Calculated properties

Compound  System  Functional  Remark  Result
α-Al2O3 (0001), clean surface  ligand transfer O* + CF4 → O-CF3* + F*, which hands F to a top Al atom (originally bonded to 3 O), 1.37 nm² slab cell  HSE06-D3(BJ)//r²SCAN+rVV10  not checked against measurements  E_ads before reaction (negative = bound) -0.34 eV; best-site reaction energy, ΔEr, with the separated reactants as the zero of energy -1.44 eV
α-cristobalite SiO2(101) terminated by 4.9 non-geminal single silanol groups per nm²  reaction O-H* + SiHCl3 → O-SiHCl2* + HCl (first ligand exchange), in-plane supercell area 1.63 nm²  RPBE//r²SCAN+rVV10  not checked against measurements  E_ads before reaction (negative = bound) 0.20 eV; reaction energy from separated reactants to separated products -0.04 eV; reaction energy from separated reactants to adsorbed products, before desorption -0.07 eV; ΔE_des of the gaseous product 0.03 eV
Si(100)-(2×1), with one Cl on each dimer atom  etch step (*Si)2(*SiCl)Si• + CH3F(g) → (*Si)2(*SiCl)SiF + CH3(g) (the dangling bond taking F from CH3F), 1.18 nm² cell  r²SCAN+rVV10  not checked against measurements  adsorption energy E_ads before reaction (negative = exothermic) -0.20 eV; reaction energy from separated reactants to separated products -0.99 eV; reaction energy from separated reactants to adsorbed products -1.08 eV; E_des of the gaseous product 0.10 eV
NH2/NH-terminated β-Si3N4(0001) (6.0 NH2 nm⁻², 6.0 NH nm⁻²)  reaction N-H* + SiH3(NSi2H6) → N-SiH3* + disilazane (first ligand exchange), in-plane supercell area 1.50 nm²  HSE06-D3(BJ)//r²SCAN+rVV10  not checked against measurements  E_ads before reaction (negative = bound) -0.60 eV; reaction energy from separated reactants to separated products -0.26 eV; reaction energy from separated reactants to adsorbed products, before desorption -0.73 eV; ΔE_des of the gaseous product 0.47 eV
clean Mo(110)  reaction SiH3(NiPr2) → SiH3* + NiPr2* (dissociative adsorption), in-plane supercell area 1.12 nm²  RPBE//r²SCAN+rVV10  not checked against measurements  E_ads before reaction (negative = bound) -0.89 eV; reaction energy relative to the separated reactants -0.89 eV; E(product, best site found) − E(separated reactants) -1.40 eV
GaAs(110), outermost Ga atoms each bonded to one OH, outermost As atoms each bonded to one H  reaction O-H* + Hf(NMe2)4 → O-Hf(NMe2)3* + HNMe2 (first ligand exchange), in-plane supercell area 1.35 nm²  HSE06-D3(BJ)//r²SCAN+rVV10  not checked against measurements  E_ads before reaction (negative = bound) -1.30 eV; reaction energy from separated reactants to separated products -1.49 eV; reaction energy from separated reactants to adsorbed products, before desorption -2.06 eV; ΔE_des of the gaseous product 0.57 eV
stepped 4H-SiC(0001) surface with bilayer steps, H-terminated except at the reaction site  reaction SiH2Cl2(g) → SiH2Cl* + Cl* (dissociative adsorption; SiH2Cl goes to the C atom and Cl to the Si atom) at an atom of a step's edge and a top atom bonded to it (bare C and bare Si), in-plane supercell area 2.62 nm²  r²SCAN+rVV10  not checked against measurements  E_ads before reaction (negative = bound) -0.47 eV; reaction energy relative to the separated reactants -2.78 eV
(111)-oriented germanium in which every top surface atom carries one F atom  etch step (*Ge)2GeF2 + HF(g) → (*Ge)GeF3 + *GeH (HF breaking the Ge-Ge back bond; once the site has reacted with 1 F2), A_cell = 1.25 nm²  RPBE//r²SCAN+rVV10  not checked against measurements; an adsorbed atom starts beneath the surface  adsorption energy E_ads before reaction (negative = exothermic) 0.04 eV
glassy AlF3  ligand transfer F* + HCl → Cl* + HF, which hands Cl to a top Al atom (originally bonded to 5 F), 1.39 nm² slab cell  ωB97M-V//r²SCAN+rVV10  not checked against measurements; one site of one small amorphous model  E_ads before reaction (negative = bound) -0.76 eV; reaction energy from the separated reactants to the separated products 0.30 eV; reaction energy from the separated reactants to the adsorbed products, before desorption 0.11 eV; energy change on desorption of the gaseous product 0.18 eV
H-covered GaP(001)-2×2  reaction AsH3(g) + H* → AsH2* + H2(g) (exchange with a surface group; the molecule's H atom bonds to the surface group's H atom, and the rest of the molecule stays on the surface) at a surface P atom, one H on each dimer, 1.18 nm² cell  rev-vdW-DF2//r²SCAN+rVV10  not checked against measurements  E_ads before reaction (negative = bound) -0.25 eV; reaction energy from separated reactants to separated products 0.30 eV; reaction energy from separated reactants to adsorbed products, before desorption 0.25 eV; ΔE_des of the gaseous product 0.05 eV
clean (10-10)-oriented AlN surface  reaction SiH4(g) → SiH3* + H* (dissociative adsorption; SiH3 goes to the N atom and H to the Al atom) at two bonded surface atoms (bare Al and bare N), in-plane supercell area 1.23 nm²  rev-vdW-DF2//r²SCAN+rVV10  not checked against measurements  E_ads before reaction (negative = bound) -0.47 eV; reaction energy relative to the separated reactants -2.38 eV
a-InGaZnO4 at a surface coverage of 6.9 OH/nm²  reaction OH* + N2H4 → NHNH2* + H2O (surface group's replacement), A_cell = 1.16 nm²  RPBE//r²SCAN+rVV10  not checked against measurements; one patch of a glass that a learned potential made  adsorption energy E_ads of the reactant (negative = exothermic) -0.18 eV; reaction energy from separated reactants to separated products 0.17 eV; reaction energy from isolated reactants to adsorbed products (before desorption) -0.09 eV; energy required to desorb the gaseous product 0.26 eV
hydroxylated bixbyite In2O3(111), with 3.4 bridging OH per nm²  reaction O-H* + Sn(iPr)(NMe2)3 → O-Sn(iPr)(NMe2)2* + HNMe2 (first ligand exchange), 1.78 nm² cell  rev-vdW-DF2//r²SCAN+rVV10  not checked against measurements  E_ads before reaction (negative = bound) -1.40 eV; reaction energy from separated reactants to separated products -0.72 eV; reaction energy ΔE, separated reactants → separated products, at the most favorable site found -1.59 eV; reaction energy from separated reactants to adsorbed products, before desorption -1.43 eV; ΔE_des of the gaseous product 0.71 eV
bare monoclinic ZrO2(-111)  ligand transfer O* + SO2Cl2 → O-SO2Cl* + Cl*, which hands Cl to a top Zr atom (originally bonded to 6 O), 1.33 nm² cell  HSE06-D3(BJ)//r²SCAN+rVV10  not checked against measurements  E_ads before reaction (negative = bound) -1.00 eV; reaction energy from the separated reactants to the product -3.63 eV
fluorinated wz-ZnO(10-10), 11.9 F nm⁻²  ligand transfer F* + SnCl4 → Cl* + SnFCl3, which hands Cl to a top Zn atom (originally bonded to 4 F and 1 O), 1.34 nm² slab cell  r²SCAN+rVV10  not checked against measurements; the surface is metastable, as it has a lower form  E_ads before reaction (negative = bound) -1.10 eV; reaction energy from the separated reactants to the separated products -0.26 eV; reaction energy from the separated reactants to the adsorbed products, before desorption -1.36 eV; energy change on desorption of the gaseous product 1.10 eV
(0001) LaF3  ligand transfer F* + SiCl4 → Cl* + SiFCl3, which hands Cl to a top La atom (originally bonded to 9 F; already with 2 Cl in place of as many F), 1.33 nm² slab cell  rev-vdW-DF2//r²SCAN+rVV10  not checked against measurements  E_ads before reaction (negative = bound) -0.51 eV
(001)-(2×1) surface of Si0.5Ge0.5 strained to silicon (−2.0%), hydrogen-terminated away from the reaction site  reaction SiH2Cl2(g) → SiH2Cl* + Cl* (dissociative adsorption; SiH2Cl goes to the Ge atom and Cl to the Si atom) at the two atoms of one dimer (bare Si and bare Ge), in-plane supercell area 2.36 nm²  HSE06-D3(BJ)//r²SCAN+rVV10  not checked against measurements; one random arrangement of the alloy  E_ads before reaction (negative = bound) -0.53 eV; reaction energy relative to the separated reactants -2.28 eV
clean Si(001)-2x1, one As in the nearest non-bonded like site of the top layer  reaction SiH2Cl2(g) → SiHCl2* + H* (dissociative adsorption) at the two atoms of one dimer (bare Si and bare Si), in-plane supercell area 2.36 nm²  rev-vdW-DF2//r²SCAN+rVV10  not checked against measurements  E_ads before reaction (negative = bound) -0.35 eV; reaction energy relative to the separated reactants -2.22 eV
bare monoclinic HfO2(-111)  etch step CH3F(g) → CH3 (on 1 O) + F (on 1 Hf) (CH3F breaking its C-F bond), 1.31 nm² cell  r²SCAN+rVV10  not checked against measurements  E_ads before reaction (negative = bound) -0.79 eV; reaction energy from the separated reactants to the product -2.07 eV